Computed values

formula; case; theory; remark; result
hydroxylated monoclinic ZrO2(-111), with 4.5 bridging OH per nm²; C atom (bonded to H and 3 F) of intact adsorbed CHF3, coverage 0.75 per nm²; r2SCAN on r2SCAN+rVV10 geometries; less sure, as electrons probably drifted into a level that the hole pulls down; "Bader charge on core-ionised C, counting the hole's positive charge 0.86 e; ΔN_Bader of the adsorbate (core-hole state minus ground state, overestimates charge transfer) 0.13"
bare GaAs(110); "C atom (bonded to H, 2 C and Mg; one of 7 alike) of intact adsorbed MgCp2, coverage 0.74 per nm²"; r2SCAN on r2SCAN+rVV10 geometries; partly dissociated, with a bond stretched by over 18%; "Bader atomic charge q(C) in the electronic ground state -0.16 e; Bader charge on core-ionised C, counting the hole's positive charge -1.30 e; ΔN_Bader of the adsorbate (core-hole state minus ground state, overestimates charge transfer) 0.13; initial-state C 1s CLS range over like atoms (max − min) 0.38 eV"
amorphous Al2O3 with 7.2 F per nm²; C atom (bonded to H and 2 C) of intact adsorbed hexafluoroacetylacetone (enol), coverage 0.90 per nm²; r2SCAN on r2SCAN+rVV10 geometries; "one small patch, and a learned potential made the glass; the surface is metastable, as it has a lower form"; Bader atomic charge q(C) in the electronic ground state 0.24 e
pristine β-Ga2O3(010); C atom (bonded to 2 C and O) of intact adsorbed hexafluoroacetylacetone (enol), coverage = 0.73/nm2; r2SCAN on r2SCAN+rVV10 geometries; "the surface is metastable, as it has a lower form; at best metastable, as a reacted form is lower; a bond of the surface opens"; "Bader atomic charge q(C) in the electronic ground state 0.38 e; Bader charge on core-ionised C, counting the hole's positive charge -0.56 e; ΔN_Bader of the adsorbate (core-hole state minus ground state, overestimates charge transfer) 0.26"